- single Se atom on free-standing monolayer 1H-WS$_{2}$ with two S vacancies, one per face, as close together as possible: r²SCAN+rVV10 (remark: bonds of the sheet break open; assumes that the spin changes freely) zero-point-energy correction to the through-sheet barrier measured from the adsorption minimum 0.00 eV
- single Br atom on free-standing monolayer 1H-WS$_{2}$ with two S vacancies, one per face, as close together as possible: r²SCAN+rVV10 (remark: bonds of the sheet break open; new bonds form within the sheet; an electronic state is unsure; the atom probably desorbs more easily than it passes) zero-point-energy correction to the through-sheet barrier measured from the adsorption minimum 0.00 eV
- one O atom on free-standing graphene with a divacancy whose 4 rim atoms are replaced by O: r²SCAN+rVV10 (remark: bonds of the sheet break open; a lower site may be missing; only between two bound sites, not for getting free; changing places with one of the sheet's atoms may be far easier; changing places with one of the sheet's atoms is probably far easier) zero-point-energy correction to the through-sheet barrier measured from the adsorption minimum -0.01 eV